Computed values

Calculations on Ti2WN3 (P-3m1, no. 164) with PET-OMat-S (machine-learned potential) yield a heat of formation of -1.18 eV atom⁻¹.
With PBE, we obtain for SnGe3 (R3m, no. 160) a heat of formation of 0.06 eV atom⁻¹.
With PBE, we obtain for Pt2Sn3 (P6_3/mmc, no. 194) (remark: doubtful: it includes the strain energy of another functional's geometry) a heat of formation of -0.48 eV atom⁻¹.
Calculations on YLuAl2O6 (P-3m1, no. 164) with r²SCAN yield a heat of formation of -3.58 eV atom⁻¹.